InHf3B (Pm-3m); DFT (PBEsol); magnetic moment 0.00 μB/atom
Tl2Y2C (P-3m1); r²SCAN+rVV10; magnetic moment 0.00 μB/atom
In3Cs2 (I4/mmm); r²SCAN+rVV10; magnetic moment 0.00 μB/atom
WCsAsO6 (P4_122); DFT (r2SCAN); magnetic moment 0.00 μB/atom
IrAlS (P2_13); DFT (r2SCAN); magnetic moment 0.00 μB/atom
CuSrSbOSe2 (P2_1/m); r²SCAN+rVV10; magnetic moment 0.00 μB/atom
Tl2AcRa (P4/mmm); DFT (r2SCAN); magnetic moment 0.00 μB/atom
Tl2SeI2Br4 (I4/m); r²SCAN+rVV10; magnetic moment 0.00 μB/atom
BeCuSi (F-43m); DFT (r2SCAN); magnetic moment 0.00 μB/atom
MgY3N (Pm-3m); DFT (PBE); magnetic moment 0.00 μB/atom
Na2AgInF6 (R3); hybrid DFT (HSE06); magnetic moment 0.00 μB/atom
TiO(SeO4) (Pnma); r²SCAN+rVV10; magnetic moment 0.00 μB/atom
In2MnNiO6 (R3); r²SCAN+U; magnetic moment 0.50 μB/atom
Nb4Pb2K2O13 (Amm2); DFT (r2SCAN); magnetic moment 0.00 μB/atom
Au2MgPbS4 (I-4); r²SCAN+rVV10; magnetic moment 0.00 μB/atom
Al3ZnNaAs4 (P6_3mc); DFT (r2SCAN); magnetic moment 0.00 μB/atom
Ta2Te (P4/mmm); r²SCAN+D4; magnetic moment 0.00 μB/atom
Th2Pt2Te (I4/mmm); DFT (PBE); magnetic moment 0.00 μB/atom
ZnBeLi2Sb2 (P-4m2); r²SCAN+rVV10; magnetic moment 0.00 μB/atom
LiNiRhGe (F-43m); DFT (r2SCAN); magnetic moment 0.00 μB/atom
Al2(HPO3)3 (aluminium phosphite) (P6_3/m); DFT (r2SCAN); magnetic moment 0.00 μB/atom
CuLiP (P4/nmm); DFT (r2SCAN); magnetic moment 0.00 μB/atom
β-chromium(III) oxyhydroxide (Pmn2_1); r²SCAN+rVV10; magnetic moment 0.00 μB/atom
Li2WO4 (I41/amd); DFT (r2SCAN); magnetic moment 0.00 μB/atom
TlPdRbH2 (P-6m2); r²SCAN+rVV10; magnetic moment 0.00 μB/atom
Pb2GeS4 (P2_1/c); r²SCAN+rVV10; magnetic moment 0.00 μB/atom
CdSb8As (R3m); r²SCAN+rVV10; magnetic moment 0.00 μB/atom
LiMgGaAs2 (Fdd2); r²SCAN+rVV10; magnetic moment 0.00 μB/atom
Au2TlBi (P-6m2); DFT (PBE); magnetic moment 0.00 μB/atom
Zr3CaP4 (R-3m); DFT (r2SCAN); magnetic moment 0.00 μB/atom
Sn2HgCaO6 (R3); hybrid DFT (HSE06); magnetic moment 0.00 μB/atom
BaSiS3 (P-1); DFT (r2SCAN); magnetic moment 0.00 μB/atom